rev-vdW-DF2 on r2SCAN+rVV10 geometries predicts that the reaction Si-C + NH3 → Si-NH2 + H-C of one molecule with one Si-C bond in amorphous SiOCN containing 11 atomic percent hydrogen (modeled as Si$_{40}$O$_{40}$N$_{18}$C$_{10}$H$_{14}$) (for the bond with the lowest-lying transition state identified) (remark: barely checked against measurements; the glass is a bond-switching model; probably about 0.2 eV too low, to judge by coupled cluster on molecules; includes the molecule's move from another atom, where it may react more easily) has an activation barrier (from the molecule's lowest state beside the bond) of 0.78 eV.